L10 PdAu (P4/mmm) by MACE-MPA-0 (machine-learned potential) -> volume 16.8 Å³ per atom
Si6C5 (C2/m, no. 12) by PBE -> density of states N(E) averaged over approximately E_F ± 0.4 eV 0.235 states/eV per atom
HfSi (Cmmm, no. 65) by r²SCAN -> density of states N(E) averaged over approximately E_F ± 0.2 eV 0.423 states/eV per atom
V3LaO9 (P2_1/m, no. 11) by PBE+U -> volume 13.9 Å³ per atom
In4NAs3 (Pmm2, no. 25), +1% isotropic strain within the (010) plane by LDA -> unit-cell edge length a 4.094 Å, b 8.168 Å, unit-cell parameter c 5.754 Å, volumetric mass density 6.024 g/cm³, mean nearest-neighbour distance 2.390 Å, shortest center-to-vertex distance in the As coordination polyhedron 2.564 Å
Hf3SnPb2O9 (P4/mmm, no. 123) by MACE-MPA-0 (machine-learned potential) (remark: without LO-TO splitting) -> highest phonon wavenumber at q = 0 (without LO–TO splitting) 746 1/cm
Ba2S3 (I4_1md, no. 109) by PBEsol -> volume 27.8 Å³ per atom
Pt3IrGe2Si2 (Pm, no. 6), +1% isotropic strain within the (001) plane by PBE -> volume 16.0 Å³ per atom